Computed values

Formula & System & Functional & Remark & Shortest Ni-Ni distance within the cluster [Å] & Shortest distance to a surface N atom [Å] & Net Bader charge on the cluster [e] & Net Hirshfeld spin moment on the cluster [μB] & Adhesion energy against the free cluster frozen in this shape (positive if bound) [eV] \\
\hline
Ni_4 cluster on uncovered β-Si$_3$N$_4$(0001) & lowest-energy structure lying parallel to the surface & r2SCAN+rVV10 & the surface is metastable, as it has a lower form & 2.38 & 1.88 & 1.21 & 3.3 & 12.30 \\